Calculated properties

Q: What does RPBE//rev-vdW-DF2 give for the reaction CF3C(O)O* → CF2C(O)O* + F* on Ir(111) precovered with 5.8 O per nm² (1.03 nm² cell)?
A: The E_a from the adsorbed reactant is 2.54 eV, the E_a,rev (from separately adsorbed products) is 1.31 eV and the transition-state destabilization relative to the clean surface, both energies referenced to the gas (positive = less stable) is 0.87 eV.

Task: estimate the PBEsol on HSE06 geometries result for the Hf-Si pair (Hf_Si–Si_N) in β-Si3N4 (charge 0, spin 1/2, on the N site with 3 Si at a mean 1.74 Å, about C1 symmetry, nucleus: Si with 1 N at 2.03 Å and 2 Si at 2.34 to 2.35 Å, part of the defect and with the most spin) (remark: the isotropic part lacks core polarization).
Answer: Fermi-contact hyperfine coupling a for silicon-29 -125 MHz and anisotropic part b of the silicon-29 hyperfine interaction (where A∥ = a + 2b) -51.3 MHz

Task: estimate the LAK on r2SCAN geometries result for Ge-doped ZnO (P63mc, 6.25% of Zn sites substituted, 2.6×10²¹ cm⁻³) (neutral dopant superlattice, lattice fixed at the undoped r2SCAN value, C_s site, without SOC) (remark: not checked against measurements).
Answer: conduction-band velocity normalised to the undoped value, after correction for supercell folding, at the energy to which one electron per dopant would fill the band 0.87, unfolded conduction-band spectral weight at the Fermi level expected for one electron per dopant 68 %, Ge character of the conduction band at the Fermi level corresponding to one electron per dopant 5.7 % and projected weight of the undoped conduction band on the atom to be replaced, at the level one electron per dopant would reach 2.7 %

Q: What does harmonic transition-state theory on rev-vdW-DF2 give for dissociation of adsorbed Al(CH3)2Cl into adsorbed Al(CH3)Cl and CH3 on the (101) surface of θ-CuAl2, Al/Cu-terminated (remark: this method missed its lab check on barriers)?
A: The 200 °C forward rate constant, log10(k/s⁻¹) is 7.8, the 300 °C forward rate constant, log10(k/s⁻¹) is 8.6, the 400 °C forward rate constant, log10(k/s⁻¹) is 9.2, the common logarithm of the rate constant of the back reaction in s⁻¹ per site, at 300 °C and unit coverages is 8.6 and the log₁₀ of the surface reaction probability per collision from the gas phase at 300 °C is 0.0.

Task: estimate the r2SCAN+rVV10 result for a Pbcn ZrO2 (110) slab in vacuum (6 cation layers) (indices based on a 5.0 × 5.6 × 5.2 Å unit cell, bare surfaces, symmetry preserved) (remark: not checked against measurements; the Pbcn crystal isn't quite a minimum; keeps its phase only while its symmetry is held).
Answer: average bond length of 2-fold coordinated surface O 2.01 angstrom, mean QTAIM charge of surface O with 2 nearest-neighbour cations -1.26 e, average bond length of 3-fold coordinated surface O 2.10 angstrom and mean QTAIM charge of surface O with 3 nearest-neighbour cations -1.35 e

Q: What does ωB97M-V/SMD//B3LYP-D4 give for the aqueous reaction Ti(OSiH3)2(OH)-OSiH3 + HF (Ti–O cleavage, Ti silicate cluster model) (3 extra explicit H2O, [etchant] = 1 M, incoming ligand coordinates to the metal first) (remark: this method missed its lab check; the metal has fewer neighbors than in many solids, so may react far more easily than its film; the metal may hold too few waters; ωB97M-V's barriers on metals are below measured ones; forms with a further bridge, which can be much lower, were left out)?
A: The Gibbs free energy barrier at 25 °C (largest rise from the reactants or any preceding minimum) is 51.7 kJ/mol and the log10 of the Eyring rate constant per bond (s⁻¹) at 25 °C and 1 M etchant is 3.7.

Q: What does r2SCAN-D4/SMD//B3LYP-D4 with 12 explicit outer waters give for aqueous [Ce(C2O4)2(H2O)4]⁻ + C2O4²⁻ ⇌ [Ce(C2O4)3(H2O)2]³⁻ + 2 H2O (ligand, in any protonation state: oxalate) (remark: the same calculation in ωB97M-V/SMD missed its lab check; the method's mean absolute error on like measurements is 2.9 log units; Ce's f orbital was held fixed, which can move it by several kJ/mol)?
A: The base-10 logarithm of the binding constant K at 25 °C is 4.2.

Task: estimate the r²SCAN result for the Ir interstitial (Ir_i) in hexagonal Ti3SiC2 (#194) (remark: not checked against measurements).
Answer: Ir defect formation energy (reference: elemental bulk Ir) -0.05 eV

Q: What does HISS give for an Si2=N• dangling bond near the Si3N4/polar GaN interfaces (GaN(0001)/a-Si3N4, Ga face, interface 1, distance 5.4 Å into a-Si3N4) (remark: one site in one model; the same calculation in HSE06 missed its lab check)?
A: The trap energy E_T − E_V for the +1/0 transition, with respect to the GaN valence band is 1.91 eV and the trap energy E_T − E_V for the 0/-1 transition, with respect to the GaN valence band is 2.21 eV.

Q: What does DD-PBE0 on HSE06 geometries give for the B-C pair (B_Si–C_N) in orthorhombic Si2N2O (#36) (charge -1, spin 1/2, about C1 symmetry, nucleus: B with 1 O at 1.49 Å, 2 N at 1.60 Å and 1 C at 1.63 Å, part of the defect, 1.63 Å from the atom with the most spin)?
A: The ¹¹B isotropic HFCC is -23.8 MHz, the dipolar hyperfine coupling T of ¹¹B (A∥ = a_iso + 2T) is 1.50 MHz, the ¹¹B quadrupolar coupling constant C_Q is -1.00 MHz and the net unpaired spin inside the atomic Voronoi polyhedron is -0.003 electrons.

Task: estimate the rev-vdW-DF2//r2SCAN+rVV10 result for the reaction WCl4* → WCl3* + Cl* (further dissociation; following WCl5 → WCl4* + Cl*; the grafted W is bonded to three Pt of the surface) on bare Pt(111) (1.07 nm² cell) (remark: not checked against measurements; its electronic state is in doubt).
Answer: Δ_rE 0.05 eV

Q: What does HSE06 give for Ir on Ga's site in wurtzite GaN (P63mc) (charge +1, spin 1/2, about Cs symmetry, nucleus: Ga with 4 N at 1.94 to 1.99 Å, 3.25 Å from the atom with the most spin, mean of 2 alike)?
A: The ⁶⁹Ga nuclear quadrupole coupling eQV_zz/h is 12.6 MHz, the η_Q is 0.17, the net unpaired spin inside the atomic Voronoi polyhedron is 0.009 electrons, the spin-up minus spin-down s occupation in the atom's PAW sphere is 0.002 electrons, the p contribution to the site's PAW-sphere spin magnetisation is 0.004 electrons and the d-projected spin magnetization within the atom's PAW sphere is 0.003 electrons.

Task: estimate the r²SCAN result for the Mg-P pair (Mg_Si–P_C) in 4H-SiC (4H polytype, charge +1, nearly C3v symmetry, local vibrational mode: the highest of 3, mostly of atoms other than the defect's Mg, 2-fold degenerate, in a phonon gap) (remark: its lab check passed, but had no case like this; the ground state's spin is unsure).
Answer: harmonic frequency 716 cm^-1 and ω_harm (96-site cell, 1 k-point) 716 cm^-1

Task: estimate the PBEsol ΔSCF on HSE06 geometries result for a Si atom (bonded to 3 Si at 2.41 to 2.52 Å; 1.8 Å from the defect's centre; 8.4 Å into the Si from the interface) at a Si vacancy (charge -1; spin moment 1 μB; 7.6 Å into the Si from the interface) in a stack of SiO2/Si(001) at 1.5% biaxial tensile strain (remark: atoms' shifts narrowly missed their lab check; one small model of the interface; the frozen core made Si's shifts 12% too large in test molecules).
Answer: initial-state Si 2p binding energy shift relative to the same atom in the defect-free structure 0.43 eV and final-state (screening) contribution to the Si 2p binding energy shift relative to the same atom in the defect-free structure -0.34 eV

Q: What does r2SCAN+rVV10 give for a single adatom of Fe at a step of type A (square microfacet) on Cu(111) (remark: this method missed its lab check on metal adatoms)?
A: The ΔE_ads at the bottom of the step, from the free atom (negative for exothermic adsorption) is -3.711 eV.

Q: What does DD-r2SCAN give for a Re-on-Al substitution (Re_Al) in corundum (Al2O3) (N↑ − N↓ equivalent to 0 μB at q = +4 and 1 μB at q = +3) (remark: an unsure charge correction)?
A: The (4+/3+) defect level above the top of the valence band is 1.19 eV and the (4+/3+) defect level below the bottom of the conduction band is 8.96 eV.